DFT results

When ReSi (P213) is measured, the density is 13.04 g/cm³ (X-ray). When FeSi-type ReSi is calculated with r2SCAN, the density is 13.13 g/cm³, the cohesive energy is 6.40 eV/atom and the states at Fermi level is 0.62 per eV per atom.
As measured, V2N (P-31m) has a density of 5.99 g/cm³ (specific gravity). When V2N (Pnnm) is calculated with r2SCAN, the density is 6.22 g/cm³, the energy above competing phases is 12 meV/atom, the cohesive energy is 5.79 eV/atom and the states at Fermi level is 0.60 per eV per atom.
We ran r2SCAN on Pt3Ga7 (Im-3m) and found that its density is 10.47 g/cm³, its energy above competing phases is 9 meV/atom, its cohesive energy is 4.25 eV/atom and its states at Fermi level is 0.23 per eV per atom.
When TlCaLi₂ (#225) is calculated with r2SCAN, the density is 4.92 g/cm³, the energy above competing phases is 8 meV/atom, the cohesive energy is 2.13 eV/atom and the states at Fermi level is 0.63 per eV per atom.
In the lab, Li3N (P6/mmm) shows a density of 1.27 g/cm³ (hexagonal, 298 K). We ran LDA on alpha-Li₃N and found that its density is 1.41 g/cm³.
Measurements on LaCl3 (P63/m) find a density of 3842 kg/m³ (298 K) and a cohesive energy of 4.84 eV per atom (heats of formation). When LaCl₃ (#221) is calculated with r2SCAN+rVV10, the density is 3.97 g/cm³, the energy above competing phases is 211 meV/atom and the cohesive energy is 4.70 eV/atom.
In experiments on KBF4 (orthorhombic, Pnma), the density is 2.505 g/cm³. We ran r2SCAN+rVV10 on KBF4 (I41/amd) and found that its density is 2.42 g/cm³, its energy above competing phases is 41 meV/atom and its cohesive energy is 5.04 eV/atom.
We ran r2SCAN on Li5InB4 (P2/m) and found that its density is 2.46 g/cm³, its energy above competing phases is 49 meV/atom, its cohesive energy is 3.73 eV/atom and its states at Fermi level is 0.20 per eV per atom.